Simulation summary

| crystal | space group | system | theory | remark | result |
|---|---|---|---|---|---|
| amorphous In-Ga-Zn oxide (In:Ga:Zn = 3:1:1) | - | metal with a share of the trapped electrons at interstitial H (charge -1; with two electrons trapped on metals) | LAK on r2SCAN geometries | such values missed their lab check, which had only other elements; a learned potential made the glass; most sites may ionize in a larger cell; most sites include a lasting rearrangement of the glass; most sites are probably less stable than at charge +1 | size of the quadrupole coupling C_Q of ¹¹⁵In (mean over the 5 sites where it's bonded to 5 O) 184 MHz |
| OH⁻ attack on the germanium model cluster GeH(GeH$_3$)$_2$-H in water with cleavage of the Ge–H bond | - | 4 extra explicit H2O, [etchant] = 1 M, direct, adduct-free alternative to the lowest pathway found | LC-ωPBE-D3(BJ)/SMD//B3LYP-D4 | this method missed its lab check; ωB97M-V's barriers for Ge and SiGe are far above those from measured etch rates | Gibbs energy barrier at 25 °C (largest rise from the reactants or any minimum reached first) 136.4 kJ/mol |
| gas-phase dissociative ionization e⁻ + SiHEt2 → SiEt2⁺ + H + 2 e⁻ | - | - | B2GP-PLYP-D3(BJ)//ωB97X-D3(BJ) | not checked against measurements | thermochemical threshold energy at 0 K 10.26 eV |
| non-crystalline In$_2$O$_3$ | - | O atom (bonded to 4 In at 2.12 to 2.26 Å), defect-free, melt-quenched sample 1 | r2SCAN with semicore states | such values missed their lab check; a learned potential made the glass | quadrupole coupling C_Q of ¹⁷O 3.97 MHz |
| MoF$_6$ on a distorted clean cubic TaN(100) surface | - | molecular adsorbate, areal density 0.65 nm⁻² | vdW-DF2 | the same calculation in r2SCAN+rVV10 missed its lab check; the clean slab has a lower form in this method; the thin slab distorts; the surface is metastable, as it has a lower form; at best metastable, as a reacted form is lower in r2SCAN+rVV10 | adsorption energy (negative if bound) -4.65 eV |
| gaseous BrF5 | - | name: bromine pentafluoride | B2GP-PLYP-D3(BJ)//ωB97X-D3(BJ) | not checked against measurements; spin-contaminated | anion vertical detachment energy 5.93 eV |
| Al(N(CH3)2)(CH3)2 adsorbed on Al-terminated Al3Ta(110) | - | - | optB88-vdW//rev-vdW-DF2 | the same calculation in rev-vdW-DF2 missed its lab check; some starts fell apart, so it may be short-lived | adsorption energy (negative if bound) -1.95 eV; formation energy (against Al(s), CH4(g), NH3(g) and H2(g)) 0.66 eV |
| bare GaN(10-10) slab with one Sc replacing the nearest like top-layer atom that is not bonded to the active site | - | reaction NH3(g) → NH2* + H* (dissociative adsorption; NH2 goes to the Ga atom and H to the N atom) at two bonded surface atoms (bare Ga and bare N), 1.32 nm² slab cell | r2SCAN+rVV10 | - | N-Ga distance at the transition state (a bond that the reaction forms) 2.01 Å; H-N distance at the transition state (a bond that the reaction forms) 1.42 Å; N-H distance at the transition state (a bond that the reaction breaks) 1.25 Å; lower bound on the transition state's imaginary frequency 1319 cm-1 |
| α-quartz silicon dioxide | - | magnesium-for-silicon substitution, total magnetic moment 1 μB for q = +1 and 0 μB for q = 0 | HISS | it has rearranged away from the named sites; the same atoms are lower as another defect; this method missed its lab check | transition level above valence band (+1/0) 1.85 eV; transition level below conduction band (+1/0) 7.12 eV |
| gaseous SiCl3(NEt2)⁺ | - | doublet, cation of: trichloro(diethylamino)silane | ωB97X-D3(BJ) | - | Hirshfeld charge on the Si atom 0.42 e; Hirshfeld charge on each Cl atom -0.01 e; Hirshfeld charge on the diethylamido ligand 0.59 e; Hirshfeld spin population on the Si atom 0.03; Hirshfeld spin population on each Cl atom 0.03; Hirshfeld spin population on the diethylamido ligand 0.93 |
| monoclinic HfO2 | P21/c | C on O's site next to Sc on Hf's site, charge +3, at a 3-fold site of O, C1 symmetry | PBEsol at r2SCAN's lattice | - | mean distance from C to 2 O neighbours (for the defect's C) 1.342 Å |
| vacant Al site on the Al-terminated (210) facet of RhAl (structure type CsCl) | - | bulk-terminated, minimum-surface-energy termination | r2SCAN meta-GGA | not checked against measurements | effective formation energy (against the bulk, stoichiometric crystal at 300 °C) 0.47 eV |
| substitutional O at a lattice site 0.8 Å below the stepped Ru(10-15) surface | - | O displaced from the lattice site after relaxation | rev-vdW-DF2 | metastable, as the impurity lies lower away from the site | height of O above the clean surface's top atoms 0.78 Å; displacement of O from the lattice site 2.34 Å; distance from O to the nearest Ru 1.91 Å; Bader charge of O -0.80 e; largest displacement of a host atom 0.17 Å |
| the gas-phase reaction Si(nBu)(NMe2)3 → Si(NMe2)3 + nBu | - | - | PBE0-D3(BJ) | - | bond dissociation enthalpy at 298 K 353.9 kJ/mol; reaction entropy at 298 K and 1 bar 222 J/(mol K) |
| aqueous conversion of [Zn(CHO2)(H2O)5]⁺ (octahedral, singlet, ligand bound by 1 carboxyl O) to [Zn(CHO2)(H2O)3]⁺ (trigonal bipyramidal, singlet, ligand bound by 2 carboxyl O) | - | balanced by liquid water; ligand, in any protonation state: formate | r2SCAN-D4/SMD//B3LYP-D4 with no outer waters | not checked against measurements | standard Gibbs energy change at 25 °C 18.2 kJ/mol |
| non-crystalline InGaZnO$_4$ | - | O atom (neighbours Ga at 1.94 Å (which has 5 O), In at 2.08 Å (6 O), Zn at 2.12 Å (5 O), In at 2.39 Å (6 O); 2.18 Å from the defect) at an O vacancy (charge +2; the missing O was bonded to 1 In and 3 Zn; nearest metals Zn at 2.0 Å, Zn at 2.1 Å, In at 2.3 Å, Zn at 2.6 Å and In at 3.2 Å) | LAK with a full core hole on r2SCAN geometries | such values missed their lab check; a learned potential made the glass | shift of the onset of the O K-edge absorption (relative to the same atom without the defect) 0.11 eV; shift of the centroid of the O K-edge absorption (relative to the same atom without the defect) 0.14 eV |
| h-boron nitride | #194 | bismuth-for-boron substitution, under the most favourable growth conditions for the dopant, Δμ_Bi = 0 eV and Δμ_B = -1.77 eV relative to the elemental phases | r2SCAN+rVV10 with HSE06 band edges | not converged with the cell's size; not checked against measurements | formation energy with Fermi level at valence band top (charge +1) 5.29 eV; formation energy with Fermi level at valence band top (charge 0) 5.76 eV; formation energy with Fermi level at valence band top (charge -1) 10.54 eV; formation energy with Fermi level at valence band top (charge -2) 15.27 eV; formation energy with Fermi level in mid gap 5.76 eV |
| the gas-phase reaction Ti(OMe)3(OiPr) → Ti(OH)(OMe)3 + propene | - | - | CCSD(T)//PBE0-D3(BJ) | not checked against measurements | reaction enthalpy at 298 K 71.9 kJ/mol |
| glassy TiSi$_2$O$_6$ | - | reaction Ti-O + H2O → Ti-OH + H-O of one molecule with one Ti-O bond, one typical bond, r(Ti–O) = 1.81 Å, CN(attacked Ti) = 4 O, CN(leaving O) = 1 Si + 1 Ti, θ at O = 155° relative to the bond | r2SCAN+rVV10 | this method missed its lab check on reaction energies; a learned potential made the glass; the search is unsure in glasses with a metal; the attacked bond doesn't fully break | reaction energy (from the free gas and the empty glass, negative if favourable) 0.04 eV |
| silylation channel of the gas-phase Al(CH$_3$)$_2$Cl + SiH$_4$ reaction leading to Al(SiH$_3$)(CH$_3$)$_2$ + HCl | - | - | transition-state theory with Eckart tunneling on r2SCAN-D4//ωB97X-D3(BJ) | not checked against measurements | log10 of the rate constant in cm³ molecule⁻¹ s⁻¹ (100 °C, high-pressure limit) -33.8; log10 of the rate constant in cm³ molecule⁻¹ s⁻¹ (200 °C, high-pressure limit) -29.3; log10 of the rate constant in cm³ molecule⁻¹ s⁻¹ (300 °C, high-pressure limit) -26.3; log10 of the rate constant in cm³ molecule⁻¹ s⁻¹ (400 °C, high-pressure limit) -24.2 |
| AlCl3 adsorbed on Al-terminated RuAl(100) precovered with 3.1 (Cp) per nm² | - | simulation cell of 1.61 nm² in the surface plane | optB88-vdW//rev-vdW-DF2 | the same calculation in rev-vdW-DF2 missed its lab check on clean surfaces; an adsorbed state may be short-lived | adsorption energy (negative if bound) -1.34 eV |
| an extra B atom in amorphous Ti37Al27C36 | - | relaxed from the largest voids, mean over sites | r2SCAN meta-GGA | a learned potential made the glass | magnetic moment of B (at rest) 0.0 μB; distance from B to its nearest atom (at rest) 1.67 Å |
| the reaction CH3CHCH* → CH3CCH* + H* on Si-terminated CoSi2(111) | - | - | optB88-vdW//rev-vdW-DF2 | not checked against measurements | reaction energy (each species adsorbed separately) -0.06 eV |
| zincblende boron phosphide | - | magnesium interstitial defect | r2SCAN meta-GGA | a lower state may be missing | unpaired electrons (charge +2) 0.0; unpaired electrons (charge +1) 1; local moment on the Mg atom (charge +1, in its PAW sphere) 0.01 μB |